Q: What does r²SCAN give for MoNb14Ru (space group Cmmm)?
A: The bare intraband plasma frequency ħω_p is 6.10 eV, the minimum Drude plasma frequency over polarization directions is 5.09 eV, the lowest plasmon energy ħω_pl is 10.75 eV, the localised surface plasmon Q factor (−ε_1/ε_2) for 633 nm light is 0.21, the α_s (opaque sample) is 31 % and the luminous transmittance of a 10 nm thick film is 17 %.

Task: estimate the r²SCAN result for AlLaNi4 (space group P-6m2).
Answer: ω_p 3.52 eV, root-mean-square Fermi velocity 3.46 ×10⁵ m/s, product of resistivity and mean free path 14.8 ×10⁻¹⁶ Ω m², min. plasma freq. 2.83 eV, maximum plasma energy ħω_p 4.59 eV and ρλ product along the best axis 8.89 ×10⁻¹⁶ Ω m²

Task: estimate the r2SCAN+rVV10 result for CaO8Re2 (space group P-3m1).
Answer: enthalpy of formation -2.16 eV per atom

Q: What does r²SCAN give for CoMnP2Zr (space group I-4m2)?
A: The lightness in the CIE L*a*b* color space is 73, the colour parameter a* is 0.00, the yellowness (b*) is 2 and the C* (CIELAB color) is 2.

Q: What does r2SCAN+rVV10 give for CaSn2SrTe4 (space group P2/m)?
A: The nearest-neighbour Sn–Te distance is 3.17 Å, the nearest-neighbour Ca–Te distance is 3.21 Å and the nearest-neighbour Sr–Te distance is 3.28 Å.

Task: estimate the r²SCAN result for the 119Sn Mössbauer spectrum of Ga5SnSr2 (space group Cmcm).
Answer: Sn Mössbauer shift δ (w.r.t. CaSnO3 or SnO2) 1.89 mm/s, Sn quadrupole splitting 1.02 mm/s, V_zz at the Sn nucleus -12.1 ×10²¹ V/m² and tin electric field gradient (EFG) asymmetry parameter 0.28

Task: estimate the r²SCAN result for Al9Mn3Y2 (space group Cmcm).
Answer: net spin moment 0.55 μB per atom

Q: What does r2SCAN + spin-orbit coupling give for K3TiBr7 (space group Cm)?
A: The r²SCAN bandgap including SOC is 1.13 eV.

Q: What does r2SCAN + spin-orbit coupling give for Cl6K2PbSn (space group R3)?
A: The r²SCAN bandgap including SOC is 2.57 eV.

Task: estimate the r²SCAN result for face-centered cubic Pr.
Answer: bare intraband plasma frequency ħω_p 4.99 eV, lowest plasmon energy ħω_pl 6.64 eV, localised surface plasmon Q factor (−ε_1/ε_2) for 633 nm light 0.59, α_s (opaque sample) 32 %, luminous transmittance of a 10 nm thick film 25 % and average interband ε₂ between 800 and 2500 nm 45

Task: estimate the r2SCAN+rVV10 result for calcioaravaipaite (AlCa2F9Pb).
Answer: elastic stiffness C45 -6.0 GPa, elastic stiffness C46 3.9 GPa and elastic stiffness C56 -4.4 GPa

Task: estimate the r2SCAN+rVV10 result for As2C4F18N2Zn (space group P21/c).
Answer: V_zz at the Zn nucleus -8.31 ×10²¹ V/m², zinc electric field gradient (EFG) asymmetry parameter 0.16, Zn quadrupolar coupling constant C_Q (absolute value) 24.5 MHz, highest zero-field quadrupole resonance frequency of the Zn nuclei 7.32 MHz, V_zz at the As nucleus -4.24 ×10²¹ V/m² and arsenic electric field gradient (EFG) asymmetry parameter 0.42

Task: estimate the r2SCAN+rVV10 result for AuLa4Se2Te (space group P2/m).
Answer: n(Te 5s) per atom summed over filled states 1.5, occupied Te 5s band centre relative to E_F -11.96 eV, n(Te 5p) per atom summed over filled states 4.3, occupied Te 5p band centre relative to E_F -3.68 eV, n(Se 4p) per atom summed over filled states 4.5 and occupied Se 4p band centre relative to E_F -4.19 eV

Task: estimate the r2SCAN+U+rVV10 result for Br3FeTl (space group Pnma).
Answer: average electron effective mass 1.80 m0

Task: estimate the r2SCAN+rVV10 result for As6Ca5Sn2 (space group Pbam).
Answer: elastic stiffness C44 25.3 GPa, elastic stiffness C55 24.5 GPa and elastic stiffness C66 39.2 GPa

Q: What does r²SCAN give for Ga3MnNi4 (space group R-3m)?
A: The lightness in the CIE L*a*b* color space is 73, the colour parameter a* is 1, the yellowness (b*) is 1 and the C* (CIELAB color) is 2.

Task: estimate the r2SCAN+rVV10 result for MoS3SeW (space group P3m1).
Answer: atomic volume 18.7 A^3/atom

Q: What does r²SCAN give for AuGa3Sr (space group Cmcm)?
A: The Fermi-level density of states is 0.32 per eV per atom.

Task: estimate the r²SCAN result for AlLa4Pd (space group P21/m).
Answer: La 5d partial density of states at the Fermi level per eV per La atom 1.05, La 4f partial density of states at the Fermi level per eV per La atom 0.11, Pd 4d partial density of states at the Fermi level per eV per Pd atom 0.16 and Al 3p partial density of states at the Fermi level per eV per Al atom 0.38

Q: What does HSE06 give for Th2S5 (space group Pbcn)?
A: The calculated electronic band gap is 2.74 eV.

Q: What does r²SCAN give for Ti2(PO4)3 (space group R-3c)?
A: The atomic volume is 13.7 A^3/atom.

Task: estimate the r²SCAN result for Fe3Rh5 (space group Cmmm).
Answer: ω_p 4.41 eV, root-mean-square Fermi velocity 3.97 ×10⁵ m/s, product of resistivity and mean free path 11.6 ×10⁻¹⁶ Ω m², min. plasma freq. 4.17 eV, maximum plasma energy ħω_p 4.55 eV and ρλ product along the best axis 11.0 ×10⁻¹⁶ Ω m²

Q: What does r²SCAN give for Al3GeSc2 (space group R-3m)?
A: The reflectance at 450 nm is 60 %, the reflectance at 550 nm is 63 %, the reflectance at 633 nm is 61 % and the reflectance at 650 nm is 61 %.

Task: estimate the r²SCAN result for Y11Mg9Co4 (space group Cmmm).
Answer: atomic volume 24.8 A^3/atom

Task: estimate the r2SCAN shifted to the HSE06 gap result for C2O12P2Sn4 (space group P21/c).
Answer: static refractive index n(0) 1.87, high-frequency dielectric constant ε_∞ 3.48, refractive index at a wavelength of 589 nm 1.92, long-wavelength birefringence 0.108, 589 nm birefringence 0.126 and Abbe's number 23

Task: estimate the r²SCAN result for IrNi4Ti (space group F-43m).
Answer: saturation magnetization 0.26 T and spin polarization at E_F -33 %

Task: estimate the r²SCAN result for ClCsF8H2 (space group P-1).
Answer: average electron effective mass 7.10 m0

Q: What does r²SCAN give for NS4Sc5 (space group I4/mmm)?
A: The interband contribution to ε_2 at 3 eV is 1.5 and the interband contribution to ε_2 at 5 eV is 6.2.

Q: What does HSE06 give for FeLi3Ni4O8 (space group P-1)?
A: The largest magnitude of the magnetisation integrated over one Fe-centred atomic sphere is 4.01 μB, the largest magnitude of the magnetisation integrated over one Ni-centred atomic sphere is 1.68 μB and the largest magnitude of the magnetisation integrated over one O-centred atomic sphere is 0.21 μB.

Task: estimate the r2SCAN+rVV10 result for C18H16N2S2 (space group P-1).
Answer: calculated E_g (direct) 1.73 eV

Q: What does r2SCAN+rVV10 shifted to the HSE06 gap give for AsBiSr3 (space group P21/c)?
A: The static refractive index n(0) is 3.04, the high-frequency dielectric constant ε_∞ is 9.25, the refractive index at a wavelength of 589 nm is 3.46, the long-wavelength birefringence is 0.038, the 589 nm birefringence is 0.435 and the optical absorption edge at 1 μm⁻¹ (direct transitions only) is 1.14 eV.

Task: estimate the r²SCAN result for Cu3Sb4Sm3 (space group I-43d).
Answer: n(Sb 5p) per atom summed over filled states 3.8 and mean energy of the filled antimony 5p states measured from the valence band edge -2.74 eV